First-principles data

SrCuSn$_2$Si in I4mm, on the lattice of SrPtSn2Si / PBEsol (remark: without LO-TO splitting) / ω$_{max}$(Γ) 313 cm^-1
Cu2Ge2Sm in I4/mmm, No. 139 / MACE-MPA-0 (machine-learned potential) (remark: not the ground state; without LO-TO splitting) / ω$_{max}$(Γ) 230 cm^-1
Sr3PbSe4 in P4/mmm, +1% biaxial strain in the (001) plane / PBEsol (remark: without LO-TO splitting) / ω$_{max}$(Γ) 158 cm^-1
FePbF$_6$ in R-3 / PET-OMat-S (machine-learned potential) (remark: without LO-TO splitting) / ω$_{max}$(Γ) 460 cm^-1
Li$_2$MgI$_4$ in C2/m / r2SCAN (remark: without LO-TO splitting) / ω$_{max}$(Γ) 319 cm^-1
Li$_2$GaBS$_4$ in I-4 / PBEsol (remark: without LO-TO splitting) / ω$_{max}$(Γ) 642 cm^-1
BeHg3Te4 in P3m1 / PBEsol (remark: without LO-TO splitting) / ω$_{max}$(Γ) 448 cm^-1
Y$_2$ZnFe$_3$ in R-3m / HSE06 (remark: doubtful; without LO-TO splitting) / ω$_{max}$(Γ) 221 cm^-1
B$_2$PAs in Pmc2$_1$, -1.2% biaxial strain in the (001) plane / PET-OMat-S (machine-learned potential) (remark: without LO-TO splitting) / ω$_{max}$(Γ) 774 cm^-1
LuGa$_2$N$_3$ in Imm2 / PBEsol (remark: without LO-TO splitting) / ω$_{max}$(Γ) 631 cm^-1
NaMgAgF$_6$ in P312 / PBEsol (remark: doubtful: the cells may be in different spin or electronic states, so their differences needn't come from the stated change; without LO-TO splitting) / ω$_{max}$(Γ) 435 cm^-1
TiNb$_2$Mo$_3$ in P4/mmm / PBEsol (remark: without LO-TO splitting) / ω$_{max}$(Γ) 275 cm^-1
GaGe$_2$Sb in I-42d, at 4.5 GPa / PBEsol (remark: without LO-TO splitting) / ω$_{max}$(Γ) 297 cm^-1
CoPt4Ni in P4/mmm, +2.25% uniaxial strain along [100], other dimensions held / PBEsol (remark: without LO-TO splitting) / ω$_{max}$(Γ) 239 cm^-1
GaAl$_2$As$_3$ in Immm / PBEsol (remark: without LO-TO splitting) / ω$_{max}$(Γ) 244 cm^-1
Rh2CuZn3 in Cmmm / PBEsol (remark: without LO-TO splitting) / ω$_{max}$(Γ) 258 cm^-1
PNO in Cc / r2SCAN (remark: without LO-TO splitting) / ω$_{max}$(Γ) 1310 cm^-1
ScNiMg in P-62m / PET-OMat-S (machine-learned potential) (remark: without LO-TO splitting) / ω$_{max}$(Γ) 318 cm^-1
HfPdCuIn in F-43m, +3% biaxial strain in the (110) plane / SevenNet-l3i5 (machine-learned potential) (remark: without LO-TO splitting) / ω$_{max}$(Γ) 174 cm^-1
Hf$_4$O in Pm-3m / HSE06 (remark: without LO-TO splitting) / ω$_{max}$(Γ) 433 cm^-1
Sr$_4$Au$_4$As$_3$P in Imm2, -1% biaxial strain in the (001) plane / r2SCAN (remark: without LO-TO splitting) / ω$_{max}$(Γ) 306 cm^-1
LiCdGaTe$_3$ in Cm / r2SCAN (remark: without LO-TO splitting) / ω$_{max}$(Γ) 348 cm^-1
Ag$_2$CaSnCl$_6$ in R3, on the lattice of Ag2PbSnCl6 / r2SCAN (remark: without LO-TO splitting) / ω$_{max}$(Γ) 222 cm^-1
InAl3Sb2P2 in P3m1 / r2SCAN (remark: without LO-TO splitting) / ω$_{max}$(Γ) 437 cm^-1
RbY2TlS4 in P-6m2 / LDA (remark: without LO-TO splitting) / ω$_{max}$(Γ) 315 cm^-1
HSbS$_2$ in C2/m, +2.4% biaxial strain in the (010) plane / BEEF-vdW (remark: without LO-TO splitting) / ω$_{max}$(Γ) 2592 cm^-1
ordered Zr$_{0.5}$Hf$_{0.5}$Ga$_3$ in P4/mmm / PET-OMat-S (machine-learned potential) (remark: without LO-TO splitting) / ω$_{max}$(Γ) 207 cm^-1
CaGe in Cmcm, +3% biaxial strain in the (001) plane / LDA (remark: without LO-TO splitting) / ω$_{max}$(Γ) 214 cm^-1
Tl$_3$InP$_2$Bi$_2$ in C2 / PBEsol (remark: doubtful: differences from other cells or methods may come from unequal k-meshes, smearings or other settings; without LO-TO splitting) / ω$_{max}$(Γ) 289 cm^-1
In$_3$Al$_3$NP$_5$ in P3m1, at 3 GPa / N12 (remark: without LO-TO splitting) / ω$_{max}$(Γ) 537 cm^-1
Cu$_2$HgBrCl$_2$I in P1, +0.8% biaxial strain in the (001) plane / PET-OMat-S (machine-learned potential) (remark: without LO-TO splitting) / ω$_{max}$(Γ) 221 cm^-1
Al3P2As in P63mc / PBEsol (remark: without LO-TO splitting) / ω$_{max}$(Γ) 466 cm^-1